Computed values

ωB97M-V//r²SCAN+rVV10 gives the ligand transfer F* + CF3COOH → CF3COO* + HF, which hands CF3COO to a top Hf atom (originally bonded to 5 F and 3 O) on fluorinated (-111) surface of monoclinic HfO2 with 18.3 F atoms per nm² (1.31 nm^2 surface supercell) (remark: not checked against measurements; the ligand ends on another atom; the starting site has a lower form; the surface is metastable, as it has a lower form) a reaction energy (from the separated reactants to the separated products) of -0.44 eV.